Calculated properties

formula & case & method & remark & result \\
\hline
gas-phase reaction Ge(acac)2 + H2O → Ge(OH)(acac) + Hacac & acac: acetylacetonato & r²SCAN-D4//ωB97M-V & not checked against measurements; the barrier from the reactants' complex may be much higher & activation enthalpy at 298 K (one step, from separated reactants) 22.3 kJ/mol \\
gas-phase ligand-exchange reaction ZrCl4 + Zn(C2H5)2 → Zr(C2H5)Cl3 + Zn(C2H5)Cl & - & ωB97M-V//ωB97X-D3(BJ) & not checked against measurements; the saddle lies below the separated products & activation enthalpy at 298 K (from separated reactants, singlet path) -20.5 kJ/mol \\
gas-phase reaction W(NEtMe)6 → W(NHMe)(NEtMe)5 + C2H4 & - & r²SCAN-D4//PBE0-D3(BJ) & not checked against measurements & activation enthalpy at 298 K (one step) 261.8 kJ/mol \\
gas-phase reaction SiH2(NHtBu)2 + H2O → SiH2(NHtBu)(OH) + tBuNH2 & - & r²SCAN-D4//PBE0-D3(BJ) & not checked against measurements; the barrier from the reactants' complex may be much higher & activation enthalpy at 298 K (one step, from separated reactants) 59.4 kJ/mol \\
the gas-phase protolysis Rh(CH2CHCH2)3 + (CH3)2NNH2 → Rh(CH3N(CH3)NH)(CH2CHCH2)2 + CH3CHCH2 & - & ωB97M-V//ωB97X-D3(BJ) & this method missed its lab check on activation energies & activation enthalpy at 298 K (from separated reactants, singlet path) 72.6 kJ/mol \\
gas-phase reaction Hf(MeCp)2Me(OMe) + H2O → Hf(MeCp)Me(OH)(OMe) + MeCpH & - & ωB97M-V//PBE0-D3(BJ) & not checked against measurements; the barrier from the reactants' complex may be much higher & activation enthalpy at 298 K (one step, from separated reactants) 81.2 kJ/mol; Gibbs energy of activation at 298 K and 1 bar (one step, from separated reactants) 125 kJ/mol; Gibbs energy of activation at 500 K and 1 bar (one step, from separated reactants) 157 kJ/mol; Gibbs energy of activation at 700 K and 1 bar (one step, from separated reactants) 189 kJ/mol \\
the gas-phase oxidative addition Ru(C6H6) + CH3OH → RuH(C6H6)(CH3O) & - & PW6B95-D3(BJ)//ωB97X-D3(BJ) (ωB97X-V for some structures) & the same calculation in ωB97M-V missed its lab check on activation energies & activation enthalpy at 298 K (from separated reactants, singlet path) 0.0 kJ/mol \\
gas-phase reaction Ti(N(CH3)2)4 → TiH(N(CH3)2)3 + CH3NCH2 & - & RPBE//PBE0-D3(BJ) & the same calculation in ωB97M-V missed its lab check on main-group barriers & activation enthalpy at 298 K (one step) 197.6 kJ/mol \\